Calculated properties

crystal; space group; case; functional; bulk modulus K [GPa]; lab value
HgSiS; P3m1, No. 156; -; rev-vdW-DF2; 24; -
Pd6TaSb; P4/mmm, No. 123; -; hybrid DFT (HSE06); 182; -
CuFe2Si; Fm-3m; -; BEEF-vdW; 187; -
BiSF; P4/nmm, No. 129; on the lattice of YSF; hybrid DFT (HSE06); 156; -
Ga2Ni3IrRe2; P-4m2, No. 115; -; DFT (PBEsol); 259; -
V8Mo; I4/mmm; -; MACE-MPA-0 (machine-learned potential); 190; -
Pt5Ge; Cmmm, No. 65; -; PET-OMat-S (machine-learned potential); 210; -
Ca2PdAu3Ga2; P3m1; -; MACE-MPA-0 (machine-learned potential); 58; -
Ti5Nb; P6/mmm; -; MACE-MPA-0 (machine-learned potential); 143; -
In3CuAs2S2; P-4m2, No. 115; -; BEEF-vdW; 51; -
ordered InP0.5As0.5; P4/mmm, No. 123; -; GFN1-xTB (tight binding); 98; -
CuNiNa2As2; P-6m2, No. 187; -; MACE-MPA-0 (machine-learned potential); 44; -
KNbO3; Pm-3m; -; AFQMC; 201; KNbO3 (orthorhombic, Amm2): bulk modulus 143 GPa (300 K, isothermal, Murnaghan fit up to 12 GPa, X-ray diffraction under pressure)
ordered Cd0.8Zn0.2S0.2Te0.8; R3m, No. 160; -; DFT (PBEsol); 45; -
ordered CuIn0.5Ga0.5O2; R-3m, No. 166; -; DFT (PBEsol); 146; -
BaVI4; P2/m; -; rev-vdW-DF2; 14; -